First-principles data

r2SCAN+rVV10 run on Ca2SnSe3 [P-3m1, No. 164] finished: hole mass (in the ab plane) = 0.66 m_e, hole mass (along c) = 0.28 m_e
r2SCAN+rVV10 run on AgCd2AlTe4 [I-42m, No. 121] finished: hole mass (in the ab plane) = 0.76 m_e, hole mass (along c) = 0.60 m_e